## Al(CH3)Br2 adspecies on the Al termination of Al3Ti(110)
r2SCAN+rVV10//rev-vdW-DF2 results
remark: the same calculation in rev-vdW-DF2 missed its lab check on binding energies
harmonic Gibbs free energy of adsorption at 10 Pa and 200 °C: -0.64 eV
harmonic Gibbs free energy of adsorption at 10 Pa and 300 °C: -0.38 eV
harmonic Gibbs free energy of adsorption at 10 Pa and 400 °C: -0.12 eV

## Cl-terminated Si(100)-(2×1) (one Cl per dimer atom), etch step (*Si)2(*SiCl)Si• + CF3I(g) → (*Si)2(*SiCl)SiI + CF3(g) (the dangling bond taking I from CF3I), 1.18 nm² supercell
HSE06-D3(BJ)//r2SCAN+rVV10 with a ωB97M-V cluster correction results
remark: r2SCAN+rVV10 missed its lab check on barriers; no saddle was found; semilocal DFT tends to lower or remove radicals' barriers
overall Ea (max. rise from any state to a later one, incl. desorption): 0.10 eV

## clean TiN(100) slab versus an a-Si3N4 slab with mixed termination (4.3 NH2 + 4.3 NH per nm²), initial uptake of RuO4 after the inhibitor ethanethiol (100 Pa; a layer with a one-molecule gap in each cell wherever it stays), precursor supplied at 10 Pa
transition-state theory on r2SCAN+rVV10 (no better than guessing on published processes) results
remark: this method missed its lab check on sticking probabilities; first steps on ideal surfaces, not a film's selectivity; one patch of a glass that a learned potential made; the limits are for a further step that takes 1 s or no time; the slab has a lower form; this approach missed its lab check on selectivity; uptake on TiN(100) is rough
lower-bound log₁₀ uptake-rate ratio, TiN(100)/Si3N4, at 150 °C: 7.5
lower-bound log₁₀ uptake-rate ratio, TiN(100)/Si3N4, at 250 °C: 6.9
lower-bound log₁₀ uptake-rate ratio, TiN(100)/Si3N4, at 350 °C: 6.4
upper-bound log10 uptake-rate ratio TiN(100)/Si3N4 at 150 °C: 10.4
upper-bound log10 uptake-rate ratio TiN(100)/Si3N4 at 250 °C: 9.2
upper-bound log10 uptake-rate ratio TiN(100)/Si3N4 at 350 °C: 8.4

## bixbyite In2O3 (Ia-3, No. 206), calcium-on-indium substitution, In(C2) site, q = -1, without phonon-carrier scattering, n_def = 1e20 cm⁻³
PBEsol (partly with r2SCAN force constants) + T-matrix and Boltzmann transport results
remark: the same calculation in r2SCAN missed its lab check on dopants that give free carriers; the defect's scattering is probably a little low
lattice thermal conductivity κL at room temperature for a boundary mean free path of 20 nm: 3.48 W m-1 K-1
lattice thermal conductivity κL at room temperature for a boundary mean free path of 100 nm: 5.83 W m-1 K-1
lattice thermal conductivity κL at room temperature for a boundary mean free path of 1000 nm: 9.80 W m-1 K-1

## gas-phase elimination of an atomic fluorine anion from ReOF3⁻ to leave ReOF2
ωB97M-V//ωB97X-D3(BJ) results
remark: not checked against measurements
ΔE of dissociation at 0 K: 3.72 eV

## amorphous In-Ga-Zn oxide (In:Ga:Zn = 4:2:3), O atom (bonded to 2 In, 1 Ga and 1 Zn; 3.84 Å from the defect) at interstitial H (charge -1; as H on metal; nearest metals In at 1.7 Å, In at 2.1 Å, Zn at 2.9 Å, Ga at 3.0 Å and In at 3.1 Å)
r2SCAN results
remark: not checked against measurements; a learned potential made the glass; usually not the lowest form at this charge; without the cell's charged background, about 0.2 eV higher per unit of positive charge; with the core hole its sign may differ
initial-state oxygen 1s core-electron binding energy minus its mean value in the film without defects: -0.05 eV
initial-state ΔBE(O 1s) vs. the same atom without the defect: 0.03 eV

## regular network Hf-O bond near the interface of a-In2O3 with an a-HfO2 overlayer, 2.0 Å into the amorphous HfO2 from interface 1, total charge 0, reaction: among the atoms of Hf-O + HF, a step that breaks In-O, In-O, In-O, In-O, In-O, Hf-O, Hf-O, Hf-F, Hf-O, Hf-O and Hf-F and forms In-O, In-O, In-O, In-O, Hf-O, Hf-O, Hf-F, Hf-F, Hf-O and Hf-O
HSE06 results
remark: one path at one site in one model; a more direct path may be much lower; may include a change elsewhere in the stack; not checked against measurements
ΔETS vs. neutral site + HF(g): 0.56 eV

## gaseous SeH(tBu), name: (tert-butyl)hydridoselenium
r2SCAN-D4//ωB97X-D3(BJ) results
remark: not checked against measurements; the ion is at best metastable
adiabatic electron affinity for forming the anion as weakly bound fragments: 0.08 eV
VDE of the anion (dissociated into weakly bound fragments): 2.09 eV

## diffusion of the Si self-interstitial along the coincidence interface of tetragonal MoSi2(110) with bcc Ta(110), 3:7 coincidence cell, rotation angle 24.7°, Ta strained by 1.4% and -3.1%
PBEsol results
remark: the same calculation in r2SCAN missed its lab check; an idealized interface
segregation energy relative to the same defect in bulk MoSi2 (negative = favourable): -3.79 eV

## diamond (C), single vacancy, N↑ − N↓ equivalent to 1 μB at q = +1 and 0 μB at q = 0
r2SCAN results
remark: the spin is unsure; may be a broken-symmetry spin state; such values missed their lab check
reorganization energy in charge state +1, from the optimized geometry of charge state 0: 0.10 eV
dimensionless Huang–Rhys coupling constant S for the defect relaxing in charge state +1 from its charge 0 geometry: 1.1
ħΩ (charge +1, +1/0 configuration coordinate): 94 meV
reorganization energy in charge state 0, from the optimized geometry of charge state +1: 0.10 eV
dimensionless Huang–Rhys coupling constant S for the defect relaxing in charge state 0 from its charge +1 geometry: 1.0
ħΩ (charge 0, +1/0 configuration coordinate): 95 meV

## gaseous tris(diethylamido)aluminium (Al(NEt2)3), N atom (bonded to 2 C and Al; one of 3 alike), in the isolated-molecule limit
RPBE ΔSCF on r2SCAN+rVV10 geometries results
remark: its lab check passed, but lacked some of these elements
N 1s BE (vs. E_vac, one-point calibration to experiment): 402.94 eV
N 1s binding energy shift relative to N bonded to 3 H in gas-phase NH3: -2.58 eV

## cubic InP (F-43m, No. 216), (110) cleavage through a layer of interstitial H, hydrogen sheet of 8.11 atoms per nm², i.e. 2 per primitive 1×1 cell, uncharged cell, split between atomic planes separated by 2.09 Å, each half ending in indium and phosphorus
r2SCAN results
remark: the guests' form in the crystal is probably only metastable
cohesive stress at a rigid separation of 0.25 Å: 10.0 GPa
cohesive stress at a rigid separation of 0.45 Å: 13.2 GPa
cohesive stress at a rigid separation of 0.65 Å: 13.9 GPa
cohesive stress at a rigid separation of 0.9 Å: 12.8 GPa
cohesive stress at a rigid separation of 1.4 Å: 8.39 GPa
cohesive stress at a rigid separation of 2.2 Å: 3.00 GPa

## gaseous Ir(O)H, name: hydridooxoiridium
binary-encounter-Bethe (BEB) theory on Hartree-Fock orbitals with an ωB97M-V threshold results
remark: not checked against measurements; Hartree-Fock's electronic state may differ from DFT's
σ_ion (total, electron impact, 10 eV): 0.0377 Å²
σ_ion (total, electron impact, 12 eV): 0.321 Å²
σ_ion (total, electron impact, 15 eV): 1.20 Å²
σ_ion (total, electron impact, 20 eV): 2.82 Å²
σ_ion (total, electron impact, 30 eV): 5.07 Å²
σ_ion (total, electron impact, 50 eV): 6.87 Å²

## a-In–Ga–Zn–O with cation ratio In:Ga:Zn = 1:2:1, O atom (bonded to 2 In and 2 Ga; to 1 In and 2 Ga without the defect; 3.10 Å from the defect) at an O vacancy holding one H (charge +1; as H on metal; the missing O was bonded to 1 In and 2 Ga; nearest metals Ga at 1.9 Å, In at 2.0 Å, Ga at 2.9 Å, In at 3.1 Å and Zn at 3.3 Å)
r2SCAN results
remark: not checked against measurements; a learned potential made the glass; includes a lasting rearrangement of the glass; without the cell's charged background, about 0.2 eV higher per unit of positive charge; with the core hole its sign may differ
initial-state oxygen 1s core-electron binding energy minus its mean value in the film without defects: 0.58 eV
initial-state ΔBE(O 1s) vs. the same atom without the defect: 0.36 eV

## cubic AlSb (F-43m, No. 216), Shockley partial of 30° character, Burgers vector 1/6⟨112⟩, line along ⟨110⟩, glide plane (111), core structure: glide set, with its core atoms paired along the line, dipole array with cores 21 Å apart
r2SCAN results
remark: not checked against measurements
d_min(Al-Sb) at the Sb core: 2.63 Å
max. Al-Sb bond length, Sb core: 2.77 Å
Sb-Sb bond length at the Sb core: 2.93 Å

## pristine TiN(100), ordered monolayer of the carboxylic acid C3H6O2 (R-COOH → RCOO* + ½ H2, R = ethyl), surface density 4.48 molecules per nm², 2 in each cell
optB88-vdW on rev-vdW-DF2 geometries results
remark: not checked against measurements
energy change per molecule on reaction of the gas with the uncoated surface (negative if energy is released): -2.63 eV

## surface decomposition of AlH2(CH3)* to AlH(CH3)* + H* on the Al termination of RuAl(100)
harmonic transition-state theory on r2SCAN+rVV10//rev-vdW-DF2 results
remark: the same calculation in rev-vdW-DF2 missed its lab check on barriers; the saddle has no imaginary mode on a rigid slab
decadic logarithm of the forward rate coefficient in s⁻¹ at 200 °C: -0.8
decadic logarithm of the forward rate coefficient in s⁻¹ at 300 °C: 1.6
decadic logarithm of the forward rate coefficient in s⁻¹ at 400 °C: 3.4
common logarithm of the rate constant of the back reaction in s⁻¹ per site, at 300 °C and unit coverages: 10.1
reactive sticking coefficient at 300 °C (log10): 0.0

## O vacancy near the interface of monoclinic HfO2(001) on amorphous SiO2, site bonded to 4 Hf atoms, 2.5 Å on the monoclinic HfO2 side of interface 1
TASK results
remark: one site in one model; the same calculation in HSE06 missed its lab check
Hubbard U of the defect level, U_eff, with q = +1 as the middle charge state: -0.16 eV
Hubbard U of the defect level, U_eff, with q = 0 as the middle charge state: 1.50 eV
Hubbard U of the defect level, U_eff, with q = -1 as the middle charge state: 0.40 eV

## solid Ru(C18H30)(cod) (C18H30 has SMILES CCc1c(CC)c(CC)c(CC)c(CC)c1CC), molecular crystal, space group P-1, 2 formula units per primitive cell
r2SCAN-D4//rev-vdW-DF2 results
remark: the same calculation in rev-vdW-DF2 missed its lab check on differences between like compounds
vibrationless sublimation energy Δ_subE at 0 K: 128.9 kJ mol⁻¹
enthalpy of sublimation at 298 K, estimated as the static sublimation energy minus 2RT: 123.9 kJ mol⁻¹
D4 vdW part of the vibrationless sublimation energy: 93.5 kJ mol⁻¹

## Ti adatom on the C49 TiSi2(021) slab terminated by a layer of Si atoms, bulk-truncated surface
r2SCAN results
remark: this method missed its lab check on pure metals' adatoms; uses lower magnetic states in which it wasn't relaxed; another, rearranged cut of this plane is lower; this ideal face wouldn't be stable in equilibrium
migration energy barrier in the [100] direction: 1.29 eV
effective diffusion barrier along [100], formation energy plus migration barrier, stoichiometric crystal at 300 °C: 2.74 eV

## an isolated pair of neutral S and Sr atoms, lowest electronic state found, relative to the separate atoms
scalar-relativistic MP2 results
remark: not checked against measurements
interaction energy ΔE_int at 0.5 Å: 1195.4 eV
interaction energy ΔE_int at 0.6 Å: 677.7 eV
interaction energy ΔE_int at 0.7 Å: 422.2 eV
interaction energy ΔE_int at 0.8 Å: 278.3 eV
interaction energy ΔE_int at 0.9 Å: 186.6 eV
interaction energy ΔE_int at 1 Å: 124.7 eV

## amorphous SiO2 with 4.1 OH per nm², reaction O-H* + Ru(acac)2(CO)2 → O-Ru(acac)(CO)2* + Hacac (Ru(acac)2(CO)2 = bis(acetylacetonato)dicarbonylruthenium) at a full inhibitor layer of acetic acid (bound by AcOH + OH* → C2H3O2* + H2O; 3.4 per nm²), 1.45 nm² cell
ωB97M-V//r2SCAN+rVV10 results
remark: not checked against measurements; one patch of a glass that a learned potential made; other bonds change too; the slab has a lower form
energy change of reaction from isolated reactants to adsorbed products: 0.47 eV
overall energy change of reaction from isolated reactants to isolated products: 0.51 eV

## gaseous SiH2ClBr, name: bromochlorosilane
binary-encounter-Bethe (BEB) theory on Hartree-Fock orbitals with an ωB97M-V threshold results
remark: not checked against measurements
σ_ion (total, electron impact, 100 eV): 10.0 Å²
σ_ion (total, electron impact, 200 eV): 7.56 Å²
σ_ion (total, electron impact, 500 eV): 4.25 Å²
σ_ion (total, electron impact, 1000 eV): 2.53 Å²

## hydrogenated amorphous carbon (a-C:H) with 36% H (modelled as C96H54), one N2 molecule, at one cell's bottleneck, centred 1.81 Å from the nearest atom of the undisturbed glass, closest contact N to H 1.89 Å, at the transition state
r2SCAN+rVV10 results
remark: the glass is a bond-switching model; for the intact gas, which may also react with the glass
overall charge on the molecule by Bader partitioning: -0.08 e
bond length of the molecule: 1.116 Å
greatest distance moved by any atom of the glass: 0.33 Å
strain energy of the glass network: 0.31 eV